DFT results

Within r²SCAN ΔSCF on r²SCAN+rVV10 geometries, a surface Ir atom (bonded to 9 Ir, and to Zr of the adsorbate; 0.1 Å above the adsorbate-free surface's top heavy atom) beside reacted ZrCp(NMe2)3 (split into C9H17N2Zr (on Ir) and C2H6N (on Ir)) on bare Ir(111) slab (areal coverage of 0.98 per square nanometer) (remark: its lab check passed, but had no case like this; other products may be lower) is found to have a core-level Ir 4f7/2 binding energy (from the Fermi level, calibrated to one measured line) of 60.36 eV, a core-level Ir 4f7/2 binding-energy shift (relative to the substrate's own line) of -0.44 eV, an initial-state part of the Ir 4f7/2 shift (relative to the substrate's own line) of -0.54 eV and a final-state (screening) part of the Ir 4f7/2 shift (relative to the substrate's own line) of 0.10 eV.